DFT results

## La2SiCl2 in R-3m
r²SCAN+rVV10 shifted to the HSE06 gap results
computed absorption threshold measured from the band-gap energy: 0.18 eV
direct absorption edge (α = 10 μm⁻¹): 0.85 eV
direct optical absorption coefficient α at λ = 589 nm: 26 per μm
maximum theoretical PV efficiency for a 0.5-micrometer-thick absorber (direct absorption only): 17.2 %